First-principles data

HSE06 gives interstitial C in monoclinic hafnium(IV) oxide (P2_1/c, monoclinic) (μ_tot(q = +4) = 0 μB, μ_tot(q = +3) = 1 μB, q = +3 in a metastable atomic configuration) (remark: one charge is never the lowest (negative U); from an extrapolated curve; such values missed their lab check) a lattice relaxation energy in charge state +3, starting from the relaxed structure of charge state +4 of 1.04 eV and a Huang–Rhys S of the final charge state +3 after a vertical transition at the geometry of charge state +4 of 31.